{"formula": "monoclinic BeCdHgS3", "sg": "Cm, no. 8", "xc": "TASK", "mean electron effective mass [electron masses]": 0.25}
{"formula": "trigonal Be3Cd3SeTe5", "sg": "P3m1, no. 156", "case": "in the Be3Zn3SeTe5 lattice", "xc": "DFT-PBEsol", "mean electron effective mass [electron masses]": 0.20}
{"formula": "SrYAgSe3", "sg": "Cmcm", "case": "+0.5% biaxial strain in the (100) plane", "xc": "DFT-PBEsol", "mean electron effective mass [electron masses]": 0.72}
{"formula": "triclinic C5H4N2O3S2", "sg": "P-1, no. 2", "case": "-3.6% isotropic strain within the (001) plane", "xc": "rVV10", "mean electron effective mass [electron masses]": 2.60}